Relaxed structures from a DFT study of Mn on Hf's site in HfZrO4 (P-1)

They can include metastable forms and reference structures, such as a clean host or a free molecule. Learned potentials proposed many of the starting structures, and made any amorphous part.

A periodic cell (Hf11MnO48Zr12, charge +3), relaxed in r2SCAN with forces of up to 0.14 eV/Å left:
72
Lattice="-6.0065 5.1987 -5.2178 -6.0416 -5.2094 -5.2139 -3.3502 0.0228 10.493" pbc="T T T"
O -8.571 -0.858 -7.095
Zr -10.314 0.168 -6.608
Hf -7.335 -2.315 -6.29
Hf -7.356 2.804 -6.298
O -9.067 1.694 -6.033
O -10.943 -1.291 -5.277
O -6.25 1.322 -5.098
O -6.073 -3.803 -4.993
O -11.363 1.274 -4.981
O -8.147 -1.664 -4.474
O -8.135 3.537 -4.468
Hf -9.824 -2.805 -4.067
Hf -9.784 2.399 -4.136
Zr -6.932 -0.211 -3.745
Zr -12.066 -0.227 -3.631
O -8.601 0.886 -3.419
O -5.311 -2.05 -3.107
O -10.451 -1.351 -2.665
O -5.324 3.799 -2.687
O -5.775 1.252 -2.458
O -10.882 1.354 -2.44
O -6.003 -4.087 -2.194
O -2.575 -0.965 -1.906
O -7.504 -0.925 -1.845
O -7.693 4.241 -1.808
O -12.747 -0.813 -1.695
Zr -9.312 0.197 -1.496
Zr -14.502 0.201 -1.423
Zr -4.148 0.289 -1.442
Hf -6.472 2.785 -1.051
Hf -6.522 -2.49 -0.982
O -8.227 -3.499 -0.691
O -8.184 1.71 -0.749
O -2.95 1.7 -0.738
O -4.926 -1.28 -0.219
O -9.99 -1.246 -0.052
O -10.569 1.318 0.165
O -5.322 1.312 0.162
O -7.234 3.491 0.829
O -12.373 -1.651 0.858
O -7.214 -1.75 0.864
Hf -8.94 2.405 1.135
Hf -8.931 -2.813 1.173
Zr -11.08 -0.234 1.543
Zr -6.039 -0.191 1.514
Zr -0.883 -0.198 1.567
O -13.146 1.125 1.724
O -7.762 0.893 1.82
O -7.766 -4.3 1.906
O -2.58 0.943 1.871
O -9.584 -1.337 2.539
O -4.445 -1.337 2.475
O -9.544 3.884 2.567
O -10.104 -3.856 2.837
O -10.08 1.374 2.76
O -4.923 1.366 2.775
O -6.716 -0.838 3.471
Zr -3.361 0.236 3.735
Zr -8.439 0.284 3.753
Hf -5.502 -2.364 4.062
Hf -5.541 2.84 4.192
O -7.333 -3.325 4.428
O -7.273 1.8 4.467
O -9.112 -1.196 5.111
O -4.109 -1.257 5.174
O -9.147 3.984 5.185
O -4.488 1.334 5.412
O -6.498 -1.735 6.005
Mn -7.819 -2.774 6.138
Hf -8.031 2.421 6.364
Zr -5.083 -0.12 6.826
O -6.864 0.87 7.062

A periodic cell (Hf11MnO48Zr12, charge +3, atomic moments summing to 2 μB), relaxed in r2SCAN with forces of up to 0.21 eV/Å left:
72
Lattice="-6.0065 5.1987 -5.2178 -6.0416 -5.2094 -5.2139 -3.3502 0.0228 10.493" pbc="T T T"
O -8.575 -0.886 -7.089
Zr -10.277 0.176 -6.647
Hf -7.339 -2.383 -6.291
Hf -7.335 2.78 -6.321
O -9.046 1.678 -6.018
O -10.929 -1.294 -5.305
O -6.23 1.248 -5.109
O -6.178 -3.83 -4.991
O -11.368 1.276 -5.039
O -8.142 -1.669 -4.47
O -8.124 3.482 -4.446
Hf -9.828 -2.808 -4.094
Hf -9.803 2.375 -4.111
Zr -6.855 -0.281 -3.698
Zr -12.052 -0.224 -3.659
O -8.589 0.89 -3.402
O -5.357 -1.702 -2.826
O -10.457 -1.349 -2.685
O -5.325 3.812 -2.726
O -5.784 1.269 -2.469
O -10.921 1.352 -2.453
O -6.066 -4.068 -2.242
O -12.789 -0.895 -1.767
O -7.606 -0.894 -1.796
O -2.525 -0.941 -1.848
O -7.638 4.296 -1.805
Zr -9.346 0.217 -1.5
Zr -4.18 0.226 -1.48
Zr -14.49 0.218 -1.422
Hf -6.437 2.788 -1.076
Hf -6.473 -2.378 -1.032
O -8.169 1.735 -0.77
O -2.975 1.684 -0.755
O -8.171 -3.496 -0.72
O -10.023 -1.251 -0.056
O -4.898 -1.268 -0.121
O -5.337 1.306 0.144
O -10.524 1.308 0.162
O -7.239 -1.683 0.824
O -12.405 -1.629 0.82
O -7.235 3.516 0.791
Hf -8.933 2.418 1.129
Hf -8.923 -2.802 1.152
Zr -11.114 -0.226 1.534
Zr -6.001 -0.195 1.538
Zr -0.9 -0.235 1.492
O -7.729 0.933 1.842
O -2.606 0.913 1.835
O -13.229 1.168 1.844
O -7.73 -4.26 1.907
O -9.599 -1.332 2.536
O -4.425 -1.348 2.51
O -9.546 3.868 2.539
O -10.071 -3.861 2.829
O -10.084 1.353 2.755
O -4.919 1.362 2.772
O -6.753 -0.889 3.438
Zr -8.451 0.249 3.741
Zr -3.353 0.238 3.738
Hf -5.539 -2.379 4.118
Hf -5.545 2.835 4.177
O -7.265 -3.448 4.517
O -7.245 1.734 4.482
O -9.049 -1.307 5.148
O -9.149 3.947 5.149
O -4.085 -1.262 5.162
O -4.453 1.324 5.403
O -6.481 -1.663 6.012
Mn -7.923 -2.681 6.137
Hf -8.031 2.4 6.36
Zr -5.105 -0.154 6.813
O -6.823 0.933 7.097

A periodic cell (Hf11MnO48Zr12, charge +1, atomic moments summing to 2.1 μB), relaxed in r2SCAN with forces of up to 0.13 eV/Å left:
72
Lattice="-6.0065 5.1987 -5.2178 -6.0416 -5.2094 -5.2139 -3.3502 0.0228 10.493" pbc="T T T"
O -8.564 -0.882 -7.085
Zr -10.255 0.213 -6.669
Hf -7.355 -2.39 -6.302
Hf -7.348 2.795 -6.305
O -9.032 1.685 -5.969
O -10.929 -1.282 -5.312
O -6.235 1.247 -5.101
O -6.197 -3.849 -5.013
O -11.363 1.286 -5.028
O -8.136 -1.685 -4.477
O -8.108 3.488 -4.433
Hf -9.825 -2.817 -4.107
Hf -9.782 2.372 -4.091
Zr -6.872 -0.285 -3.691
Zr -12.057 -0.221 -3.655
O -8.601 0.883 -3.376
O -5.353 -1.598 -2.81
O -10.465 -1.354 -2.692
O -5.324 3.789 -2.724
O -5.803 1.276 -2.462
O -10.928 1.357 -2.432
O -5.979 -4.065 -2.275
O -7.627 -0.912 -1.798
O -2.517 -0.922 -1.827
O -7.642 4.287 -1.805
O -12.779 -0.864 -1.747
Zr -9.346 0.225 -1.489
Zr -4.201 0.209 -1.498
Zr -14.506 0.229 -1.428
Hf -6.444 2.8 -1.07
Hf -6.464 -2.385 -1.05
O -8.165 1.725 -0.751
O -3.007 1.704 -0.783
O -8.166 -3.498 -0.726
O -10.041 -1.254 -0.062
O -4.901 -1.275 -0.124
O -5.341 1.295 0.145
O -10.518 1.305 0.171
O -12.394 -1.664 0.832
O -7.24 -1.69 0.807
O -7.221 3.505 0.809
Hf -8.925 -2.808 1.141
Hf -8.923 2.407 1.134
Zr -11.16 -0.21 1.54
Zr -6.017 -0.212 1.535
Zr -0.877 -0.229 1.509
O -7.737 0.919 1.846
O -2.591 0.92 1.833
O -7.741 -4.262 1.906
O -13.187 1.121 1.857
O -9.611 -1.331 2.521
O -4.432 -1.342 2.509
O -9.545 3.867 2.542
O -10.082 -3.858 2.822
O -10.08 1.358 2.77
O -4.916 1.365 2.768
O -6.754 -0.885 3.427
Zr -3.336 0.245 3.727
Zr -8.451 0.253 3.736
Hf -5.544 -2.357 4.148
Hf -5.556 2.837 4.171
O -7.299 -3.413 4.507
O -7.258 1.743 4.473
O -9.054 -1.296 5.135
O -4.039 -1.259 5.145
O -9.138 3.945 5.153
O -4.46 1.313 5.395
O -6.384 -1.704 6.033
Mn -7.968 -2.663 6.091
Hf -8.033 2.386 6.365
Zr -5.133 -0.203 6.794
O -6.842 0.908 7.083

A periodic cell (Hf11MnO48Zr12, charge -1, atomic moments summing to 3.9 μB), relaxed in r2SCAN with forces of up to 0.26 eV/Å left:
72
Lattice="-6.0065 5.1987 -5.2178 -6.0416 -5.2094 -5.2139 -3.3502 0.0228 10.493" pbc="T T T"
O -8.543 -0.903 -7.012
Zr -10.261 0.251 -6.743
Hf -7.355 -2.382 -6.293
Hf -7.337 2.822 -6.283
O -9.042 1.738 -5.99
O -10.939 -1.28 -5.32
O -6.186 -3.853 -5.052
O -6.252 1.304 -5.089
O -11.353 1.295 -5.027
O -8.138 -1.736 -4.417
O -8.081 3.497 -4.406
Hf -9.84 -2.824 -4.123
Hf -9.771 2.385 -4.097
Zr -6.882 -0.274 -3.697
Zr -12.046 -0.213 -3.67
O -8.615 0.878 -3.387
O -10.471 -1.357 -2.706
O -5.339 -1.442 -2.748
O -5.324 3.808 -2.714
O -5.819 1.326 -2.474
O -10.93 1.356 -2.441
O -5.969 -4.001 -2.307
O -7.639 -0.912 -1.782
O -2.507 -0.887 -1.802
O -7.667 4.279 -1.783
O -12.768 -0.859 -1.741
Zr -9.348 0.214 -1.482
Zr -4.249 0.187 -1.515
Zr -14.498 0.249 -1.439
Hf -6.449 -2.423 -1.084
Hf -6.453 2.818 -1.073
O -8.208 -3.464 -0.752
O -8.164 1.726 -0.757
O -3.035 1.709 -0.792
O -10.04 -1.274 -0.088
O -4.896 -1.283 -0.099
O -5.368 1.274 0.134
O -10.489 1.297 0.163
O -7.228 -1.731 0.828
O -7.212 3.485 0.83
O -12.355 -1.749 0.85
Hf -8.952 -2.796 1.131
Hf -8.924 2.393 1.133
Zr -6.031 -0.229 1.538
Zr -11.223 -0.186 1.576
Zr -0.84 -0.162 1.551
O -7.749 0.891 1.823
O -2.616 0.897 1.819
O -7.766 -4.296 1.855
O -12.927 0.865 1.86
O -4.441 -1.351 2.519
O -9.583 -1.344 2.525
O -9.545 3.868 2.549
O -10.087 -3.845 2.798
O -10.061 1.382 2.78
O -4.931 1.363 2.756
O -6.747 -0.867 3.462
Zr -8.49 0.245 3.743
Zr -3.335 0.24 3.727
Hf -5.546 -2.369 4.158
Hf -5.561 2.829 4.168
O -7.266 -3.435 4.451
O -7.288 1.762 4.453
O -9.195 -1.186 5.105
O -4.014 -1.262 5.151
O -9.112 3.972 5.167
O -4.485 1.29 5.386
Mn -7.927 -2.717 6.131
O -6.342 -1.739 6.056
Hf -8.037 2.399 6.365
Zr -5.14 -0.21 6.793
O -6.871 0.88 7.058

A periodic cell (Hf11MnO48Zr12, charge -3, atomic moments summing to 2.1 μB), relaxed in r2SCAN with forces of up to 0.16 eV/Å left:
72
Lattice="-6.0065 5.1987 -5.2178 -6.0416 -5.2094 -5.2139 -3.3502 0.0228 10.493" pbc="T T T"
O -8.519 -0.885 -6.985
Zr -10.255 0.253 -6.753
Hf -7.337 -2.402 -6.276
Hf -7.33 2.829 -6.281
O -9.05 1.758 -6.004
O -10.923 -1.272 -5.321
O -6.315 -3.931 -5.129
O -11.36 1.298 -5.051
O -6.253 1.304 -5.091
O -8.122 -1.763 -4.382
O -8.065 3.473 -4.386
Hf -9.848 -2.829 -4.129
Hf -9.789 2.386 -4.093
Zr -6.884 -0.268 -3.682
Zr -12.033 -0.214 -3.672
O -8.633 0.86 -3.408
O -10.456 -1.369 -2.702
O -5.359 -1.349 -2.664
O -5.304 3.828 -2.721
O -10.937 1.36 -2.455
O -5.832 1.36 -2.487
O -5.942 -3.938 -2.366
O -7.651 -0.883 -1.755
O -2.494 -0.86 -1.774
O -7.629 4.32 -1.76
O -12.741 -0.84 -1.727
Zr -9.372 0.217 -1.483
Zr -4.264 0.191 -1.515
Zr -14.49 0.273 -1.451
Hf -6.459 -2.401 -1.07
Hf -6.457 2.829 -1.072
O -8.219 -3.438 -0.781
O -8.179 1.749 -0.781
O -3.063 1.757 -0.82
O -10.034 -1.28 -0.076
O -4.88 -1.282 -0.077
O -5.382 1.275 0.115
O -10.493 1.28 0.162
O -12.334 -1.773 0.871
O -7.21 -1.769 0.859
O -7.177 3.432 0.857
Hf -8.947 -2.812 1.121
Hf -8.925 2.394 1.127
Zr -0.844 -0.157 1.536
Zr -11.2 -0.195 1.588
Zr -6.012 -0.224 1.555
O -7.807 -4.372 1.783
O -7.783 0.854 1.804
O -2.649 0.858 1.79
O -12.907 0.829 1.853
O -4.421 -1.374 2.541
O -9.561 -1.346 2.541
O -9.545 3.853 2.56
O -4.956 1.381 2.739
O -10.08 -3.82 2.771
O -10.073 1.38 2.788
O -6.717 -0.813 3.492
Zr -8.485 0.235 3.748
Zr -3.358 0.229 3.72
Hf -5.581 -2.371 4.193
Hf -5.552 2.829 4.165
O -7.286 -3.422 4.329
O -7.299 1.788 4.434
O -9.192 -1.185 5.129
O -3.951 -1.271 5.158
O -9.089 3.959 5.172
O -4.496 1.281 5.371
O -6.265 -1.739 6.076
Mn -7.989 -2.752 6.257
Hf -8.034 2.404 6.364
Zr -5.136 -0.237 6.779
O -6.89 0.861 7.04

A periodic cell (Hf11MnO48Zr12, charge -3, atomic moments summing to 4 μB), relaxed in r2SCAN with forces of up to 0.16 eV/Å left:
72
Lattice="-6.0065 5.1987 -5.2178 -6.0416 -5.2094 -5.2139 -3.3502 0.0228 10.493" pbc="T T T"
O -8.52 -0.888 -6.983
Zr -10.259 0.244 -6.746
Hf -7.336 -2.408 -6.273
Hf -7.333 2.83 -6.282
O -9.051 1.755 -6.007
O -10.921 -1.275 -5.318
O -6.36 -3.969 -5.161
O -11.365 1.295 -5.057
O -6.253 1.298 -5.089
O -8.122 -1.769 -4.372
O -8.066 3.463 -4.382
Hf -9.847 -2.83 -4.127
Hf -9.794 2.386 -4.096
Zr -6.894 -0.264 -3.683
Zr -12.035 -0.214 -3.671
O -8.642 0.855 -3.411
O -10.454 -1.37 -2.699
O -5.369 -1.329 -2.653
O -5.305 3.827 -2.72
O -10.939 1.362 -2.457
O -5.834 1.362 -2.489
O -5.933 -3.926 -2.382
O -2.492 -0.86 -1.775
O -7.62 4.327 -1.763
O -12.752 -0.858 -1.741
O -7.651 -0.875 -1.75
Zr -9.376 0.219 -1.482
Zr -4.259 0.2 -1.511
Zr -14.488 0.277 -1.446
Hf -6.462 -2.397 -1.071
Hf -6.457 2.829 -1.071
O -8.217 -3.434 -0.787
O -8.179 1.753 -0.788
O -3.07 1.763 -0.817
O -10.035 -1.281 -0.076
O -4.88 -1.282 -0.076
O -5.387 1.275 0.116
O -10.489 1.281 0.166
O -12.338 -1.766 0.865
O -7.21 -1.762 0.854
O -7.178 3.435 0.853
Hf -8.944 -2.807 1.117
Hf -8.921 2.397 1.123
Zr -0.848 -0.161 1.525
Zr -11.198 -0.198 1.585
Zr -6.016 -0.223 1.551
O -7.802 -4.363 1.787
O -7.779 0.861 1.809
O -2.653 0.851 1.785
O -12.902 0.816 1.863
O -4.424 -1.366 2.534
O -9.565 -1.341 2.533
O -9.545 3.854 2.556
O -4.954 1.378 2.741
O -10.072 -3.81 2.758
O -10.069 1.38 2.792
O -6.728 -0.828 3.48
Zr -3.349 0.227 3.72
Zr -8.489 0.229 3.751
Hf -5.586 -2.367 4.194
Hf -5.556 2.829 4.165
O -7.276 -3.445 4.354
O -7.292 1.768 4.444
O -3.928 -1.267 5.145
O -9.206 -1.19 5.128
O -9.087 3.946 5.168
O -4.489 1.286 5.364
O -6.225 -1.708 6.057
Mn -7.986 -2.749 6.348
Hf -8.035 2.402 6.363
Zr -5.123 -0.224 6.771
O -6.878 0.878 7.058

A periodic cell (Hf11MnO48Zr12, charge -2, atomic moments summing to 4.8 μB), relaxed in r2SCAN with forces of up to 0.15 eV/Å left:
72
Lattice="-6.0065 5.1987 -5.2178 -6.0416 -5.2094 -5.2139 -3.3502 0.0228 10.493" pbc="T T T"
O -8.524 -0.891 -6.99
Zr -10.25 0.245 -6.747
Hf -7.335 -2.406 -6.279
Hf -7.329 2.83 -6.285
O -9.048 1.751 -5.999
O -10.934 -1.272 -5.316
O -6.359 -3.967 -5.161
O -6.255 1.298 -5.085
O -11.361 1.295 -5.047
O -8.129 -1.751 -4.386
O -8.072 3.48 -4.392
Hf -9.836 -2.824 -4.128
Hf -9.785 2.389 -4.097
Zr -6.889 -0.265 -3.685
Zr -12.049 -0.215 -3.672
O -8.623 0.876 -3.394
O -10.466 -1.362 -2.706
O -5.309 3.83 -2.715
O -5.372 -1.326 -2.643
O -10.931 1.349 -2.455
O -5.827 1.36 -2.477
O -5.93 -3.933 -2.372
O -12.766 -0.878 -1.757
O -7.674 -0.904 -1.768
O -2.493 -0.863 -1.779
O -7.635 4.308 -1.777
Zr -9.365 0.222 -1.482
Zr -4.249 0.199 -1.512
Zr -14.494 0.273 -1.444
Hf -6.453 -2.399 -1.074
Hf -6.451 2.827 -1.072
O -8.208 -3.452 -0.778
O -8.164 1.732 -0.773
O -3.068 1.758 -0.812
O -10.041 -1.279 -0.088
O -4.886 -1.278 -0.067
O -5.376 1.271 0.132
O -10.481 1.284 0.164
O -7.223 -1.738 0.838
O -7.189 3.456 0.841
O -12.341 -1.762 0.858
Hf -8.954 -2.805 1.118
Hf -8.926 2.4 1.125
Zr -6.032 -0.223 1.548
Zr -0.841 -0.161 1.517
Zr -11.206 -0.198 1.583
O -7.786 -4.34 1.795
O -7.76 0.882 1.823
O -2.637 0.872 1.8
O -12.901 0.823 1.869
O -4.446 -1.353 2.528
O -9.567 -1.338 2.526
O -9.548 3.857 2.547
O -4.937 1.362 2.749
O -10.066 -3.811 2.754
O -10.062 1.378 2.788
O -6.749 -0.852 3.461
Zr -3.332 0.228 3.727
Zr -8.497 0.228 3.759
Hf -5.598 -2.375 4.196
Hf -5.567 2.824 4.167
O -7.268 -3.467 4.366
O -7.288 1.751 4.455
O -3.933 -1.264 5.13
O -9.203 -1.196 5.13
O -9.086 3.944 5.167
O -4.482 1.285 5.358
O -6.23 -1.699 6.046
Mn -7.991 -2.747 6.353
Hf -8.035 2.402 6.366
Zr -5.131 -0.223 6.77
O -6.874 0.882 7.065

A periodic cell (Hf11MnO48Zr12, atomic moments summing to 2.9 μB), relaxed in r2SCAN with forces of up to 0.13 eV/Å left:
72
Lattice="-6.0065 5.1987 -5.2178 -6.0416 -5.2094 -5.2139 -3.3502 0.0228 10.493" pbc="T T T"
O -8.569 -0.861 -7.06
Zr -10.305 0.261 -6.724
Hf -7.365 -2.372 -6.31
Hf -7.347 2.805 -6.292
O -9.054 1.726 -5.996
O -10.94 -1.269 -5.319
O -6.244 1.237 -5.106
O -6.175 -3.859 -5.035
O -11.354 1.296 -5.014
O -8.126 -1.71 -4.459
O -8.083 3.483 -4.415
Hf -9.836 -2.814 -4.119
Hf -9.762 2.374 -4.093
Zr -6.857 -0.301 -3.685
Zr -12.05 -0.212 -3.657
O -8.6 0.868 -3.383
O -5.319 -1.545 -2.793
O -10.466 -1.356 -2.698
O -5.325 3.801 -2.716
O -5.811 1.301 -2.473
O -10.922 1.356 -2.431
O -6.007 -4.043 -2.271
O -7.614 -0.92 -1.79
O -2.504 -0.895 -1.809
O -7.687 4.257 -1.794
O -12.77 -0.85 -1.732
Zr -9.334 0.216 -1.485
Zr -4.226 0.197 -1.505
Zr -14.513 0.227 -1.434
Hf -6.454 -2.44 -1.073
Hf -6.454 2.815 -1.072
O -3.023 1.717 -0.799
O -8.213 -3.469 -0.731
O -8.158 1.715 -0.742
O -10.05 -1.253 -0.067
O -4.901 -1.279 -0.117
O -5.349 1.287 0.138
O -10.5 1.31 0.163
O -12.384 -1.705 0.848
O -7.235 -1.718 0.826
O -7.215 3.496 0.828
Hf -8.949 -2.79 1.142
Hf -8.921 2.396 1.138
Zr -11.224 -0.165 1.549
Zr -6.022 -0.226 1.529
Zr -0.853 -0.18 1.553
O -7.74 0.902 1.841
O -2.612 0.91 1.82
O -13.015 1.039 1.791
O -7.756 -4.272 1.891
O -4.438 -1.35 2.51
O -9.61 -1.324 2.537
O -9.542 3.875 2.548
O -10.093 -3.845 2.808
O -10.064 1.379 2.77
O -4.927 1.368 2.759
O -6.741 -0.875 3.449
Zr -8.462 0.237 3.736
Zr -3.337 0.243 3.726
Hf -5.53 -2.361 4.147
Hf -5.559 2.833 4.173
O -7.287 -3.413 4.489
O -7.28 1.758 4.46
O -9.052 -1.309 5.148
O -4.036 -1.257 5.153
O -9.126 3.948 5.162
O -4.487 1.307 5.396
O -6.369 -1.731 6.046
Mn -7.921 -2.719 6.114
Hf -8.043 2.39 6.361
Zr -5.139 -0.199 6.794
O -6.864 0.886 7.063

A periodic cell (Hf11MnO48Zr12, charge +2, atomic moments summing to 1.2 μB), relaxed in r2SCAN with forces of up to 0.22 eV/Å left:
72
Lattice="-6.0065 5.1987 -5.2178 -6.0416 -5.2094 -5.2139 -3.3502 0.0228 10.493" pbc="T T T"
O -8.568 -0.876 -7.092
Zr -10.267 0.199 -6.665
Hf -7.342 -2.38 -6.296
Hf -7.334 2.783 -6.32
O -9.04 1.688 -6.015
O -10.92 -1.289 -5.319
O -6.23 1.245 -5.109
O -6.182 -3.833 -5.005
O -11.358 1.281 -5.038
O -8.132 -1.685 -4.476
O -8.11 3.482 -4.446
Hf -9.822 -2.808 -4.104
Hf -9.784 2.366 -4.11
Zr -6.867 -0.287 -3.697
Zr -12.048 -0.223 -3.668
O -8.596 0.878 -3.4
O -5.362 -1.688 -2.814
O -10.455 -1.351 -2.691
O -5.322 3.8 -2.736
O -5.782 1.27 -2.469
O -10.922 1.356 -2.45
O -6.076 -4.083 -2.243
O -2.518 -0.938 -1.856
O -12.778 -0.881 -1.766
O -7.6 -0.887 -1.789
O -7.617 4.322 -1.8
Zr -9.333 0.23 -1.503
Zr -4.184 0.216 -1.49
Zr -14.482 0.227 -1.426
Hf -6.428 2.793 -1.076
Hf -6.468 -2.382 -1.039
O -2.981 1.686 -0.775
O -8.172 1.761 -0.781
O -8.18 -3.482 -0.726
O -4.893 -1.265 -0.122
O -10.025 -1.244 -0.06
O -5.336 1.305 0.14
O -10.516 1.311 0.164
O -7.224 -1.693 0.823
O -12.397 -1.644 0.822
O -7.218 3.507 0.796
Hf -8.912 -2.803 1.142
Hf -8.916 2.414 1.124
Zr -11.124 -0.222 1.533
Zr -6.001 -0.201 1.535
Zr -0.896 -0.229 1.488
O -7.731 0.922 1.839
O -2.619 0.903 1.823
O -7.733 -4.264 1.904
O -13.226 1.149 1.853
O -9.599 -1.332 2.53
O -4.416 -1.348 2.509
O -9.54 3.864 2.535
O -10.072 -3.859 2.82
O -10.078 1.355 2.757
O -4.923 1.366 2.77
O -6.746 -0.89 3.441
Zr -8.447 0.253 3.737
Zr -3.35 0.253 3.734
Hf -5.529 -2.376 4.124
Hf -5.547 2.843 4.173
O -7.26 -3.443 4.517
O -7.251 1.744 4.473
O -9.041 -1.308 5.146
O -9.142 3.947 5.142
O -4.073 -1.253 5.158
O -4.455 1.326 5.398
O -6.461 -1.674 6.018
Mn -7.929 -2.681 6.128
Hf -8.029 2.393 6.356
Zr -5.098 -0.162 6.805
O -6.829 0.912 7.08

A periodic cell (Hf11MnO48Zr12, charge -1, atomic moments summing to 3.8 μB), relaxed in r2SCAN with forces of up to 0.21 eV/Å left:
72
Lattice="-6.0065 5.1987 -5.2178 -6.0416 -5.2094 -5.2139 -3.3502 0.0228 10.493" pbc="T T T"
O -8.522 -0.895 -7.002
Zr -10.223 0.201 -6.709
Hf -7.31 -2.417 -6.263
Hf -7.322 2.822 -6.292
O -9.052 1.749 -6.009
O -10.932 -1.279 -5.306
O -6.406 -3.993 -5.177
O -11.373 1.28 -5.073
O -6.255 1.32 -5.081
O -8.134 -1.743 -4.385
O -8.081 3.483 -4.4
Hf -9.836 -2.82 -4.108
Hf -9.801 2.397 -4.105
Mn -4.478 -2.784 -3.7
Zr -12.06 -0.221 -3.661
Zr -6.9 -0.243 -3.721
O -8.638 0.878 -3.412
O -10.46 -1.354 -2.697
O -5.317 -1.333 -2.712
O -5.306 3.864 -2.714
O -5.769 -3.809 -2.49
O -10.945 1.36 -2.455
O -5.815 1.37 -2.477
O -12.772 -0.888 -1.756
O -7.62 -0.868 -1.771
O -2.504 -0.867 -1.774
O -7.61 4.354 -1.762
Zr -9.36 0.228 -1.492
Zr -4.233 0.243 -1.496
Zr -14.505 0.269 -1.429
Hf -6.464 -2.379 -1.059
Hf -6.456 2.833 -1.072
O -8.182 -3.459 -0.788
O -8.181 1.76 -0.785
O -3.068 1.769 -0.799
O -10.021 -1.281 -0.087
O -4.894 -1.27 -0.094
O -5.38 1.283 0.144
O -10.483 1.268 0.164
O -7.208 -1.746 0.838
O -7.208 3.466 0.832
O -12.335 -1.742 0.858
Hf -8.944 -2.821 1.118
Hf -8.931 2.395 1.13
Zr -0.86 -0.172 1.49
Zr -11.141 -0.233 1.574
Zr -6.027 -0.218 1.559
O -7.783 -4.335 1.812
O -7.759 0.877 1.818
O -2.63 0.881 1.813
O -12.851 0.868 1.858
O -9.552 -1.359 2.527
O -4.437 -1.349 2.523
O -9.564 3.846 2.547
O -10.086 -3.834 2.74
O -10.056 1.363 2.787
O -4.936 1.365 2.755
O -6.738 -0.857 3.488
Zr -3.352 0.216 3.728
Zr -8.484 0.233 3.77
Hf -5.644 -2.42 4.206
Hf -5.565 2.828 4.167
O -7.288 -3.491 4.407
O -7.279 1.75 4.471
O -9.228 -1.167 5.119
O -4.048 -1.276 5.162
O -9.088 3.934 5.17
O -4.466 1.28 5.359
O -6.348 -1.8 6.157
Hf -8.031 2.416 6.371
Zr -5.136 -0.214 6.797
O -6.863 0.889 7.064
